{"compound": "low-density a-InGaZnO₄ (ρ = 5.24 g/cm³)", "system": "O atom (bonded to 1 Ga and 2 Zn at 1.90 to 1.96 Å), pristine, quenched model 6", "method": "r2SCAN with semicore states", "remark": "such values missed their lab check; a learned potential made the glass", "quadrupole coupling C_Q of ¹⁷O [MHz]": -2.82}